Task: estimate the Stillinger-Weber (force field) result for Hg5S3SeTe (Imm2).
Answer: VRH shear modulus G 19.10 GPa, Hill Young's modulus EH 51.59 GPa, isotropic Poisson ratio (VRH) 0.350, longitudinal wave velocity of the polycrystalline aggregate 3.226 km s⁻¹, transverse elastic wave velocity in the polycrystal 1.549 km s⁻¹ and elastic Debye temperature θD 172.3 K

Q: What does BLYP+D3 give for a freestanding sheet of Al6TeSe3S2 (at the lattice parameters of Ga6TeSe3S2) (remark: doubtful)?
A: The electron affinity χ is 3.38 eV.

Q: What does HSE06@PBE give for SnS2O6 (Pa-3) (at the lattice parameters of SnSe2O6)?
A: The calculated band-gap energy is 3.24 eV.

Q: What does SCAN give for Al2PAs (R3m) (remark: doubtful: it includes the strain energy of another functional's geometry)?
A: The total energy with respect to the Cc structure is 3.90 meV per atom.

Task: estimate the PET-MAD-S 1.6 (machine-learned potential) result for In4NPAs2 (Cm).
Answer: volume per atom 24.0 Å3/atom

Task: estimate the rigid-ion Morse (force field) result for GeSi3O8 (P-4) (remark: doubtful).
Answer: volume per atom 17.9 Å3/atom

Q: What does TPSS give for CuPt-ordered InGaSb2 (R3m) (+1.2% biaxial strain in the (0001) plane)?
A: The E(ε) − E(0) is 2.280 meV per atom and the mean biaxial stress (tension positive) is 0.999 GPa.

Q: What does PBE give for In2PAs (P-4m2)?
A: The cell length a is 4.292 Å, the c lattice constant is 6.072 Å, the calculated density is 4.982 g/cc and the average nearest-neighbour interatomic distance is 2.614 Å.